{"formula": "cubic Bi12GeO20", "sg": "I23, #197", "xc": "vdW-DF-cx", "bulk modulus [GPa]": 64, "observed": "bulk modulus 63.3 GPa"}